First-principles data

wurtz-stannite Ag2CdSiS4 by HSE06 => E_f -0.6 eV/atom
trigonal NaLaP2S6 [P-31c, no. 163] by r2SCAN => total magnetic moment per atom 0.0 μ_B/atom
sulvanite-type Cu3VTe4 by HSE06 => theoretical direct gap E_g^dir 1.35 eV, theoretical energy gap including spin-orbit interaction 1.05 eV
Sr4CaO5 [I4/m] by the study of doping limits (r2SCAN, against HSE06's band edges) => n-type doping limit (E_CBM − E_F) -0.05 eV, lowest Fermi level attainable by p-type doping, referenced to the VBM 0.26 eV
triclinic Ba2Ru7O18 [P-1, no. 2], S interstitial defect by r2SCAN => volume change on inserting one S atom 24.4 Å3, change in total magnetic moment of the cell on adding one S atom 2.01 Bohr magnetons
monoclinic Mg6SeS5 [C2/m, no. 12] by r2SCAN => G 55 GPa, modulus of elasticity 134 GPa
tetragonal Cu2AlBS4 [I-4, no. 82] by r2SCAN+rVV10 => E_f -0.7 eV/atom
cubic Zn3BeSe4 [P-43m, no. 215] by LDA => crystal density 5.35 g/cc, decomposition energy (negative if stable) 15 meV/atom
trigonal Zr6N [P-3m1, no. 164] by r2SCAN => atomic volume 20 Å³/atom
In7GaAs8 [P-4m2], (100) surface by r2SCAN+rVV10 => χ (semilocal DFT) 4.66 eV, ionization energy (IE) calculated with a semilocal XC functional 5.02 eV
triclinic InRe4C14O14I3(010) surface [P-1, no. 2] by r2SCAN+rVV10 => surface energy per unit area 0.1 J m⁻²
monoclinic Sc6As5Te [C2/m, no. 12] by r2SCAN+rVV10 => total magnetic moment per atom 0.0 μ_B/atom
tetragonal Cu2InBS4 [I-4, no. 82] by r2SCAN+rVV10 => crystal density 4.58 g/cc, decomposition energy (negative if stable) 26 meV/atom, cohesive energy 4.21 eV/atom
Mg2B [P-3m1], (0001) surface by PET-MAD, on structures that it relaxed and DFT didn't (remark: on the second side of (0001), next to Mg) => co-adsorption energy of neighbouring H2O fragments from a machine-learning interatomic potential at its own optimised geometries -2.82 eV
Cu2InAlSe4 [I-4] by the study of doping limits (r2SCAN, against HSE06's band edges) => n-type doping limit (E_CBM − E_F) 0.381 eV, lowest Fermi level attainable by p-type doping, referenced to the VBM -0.13 eV
GaSbO4 [Cmmm] by r2SCAN => crystal density 6.53 g/cc, decomposition energy (negative if stable) -100 meV/atom, cohesive energy 4.54 eV/atom; vs experimental value: GaSbO4 (tetragonal, P42/mnm): density = 6.57 g/cm³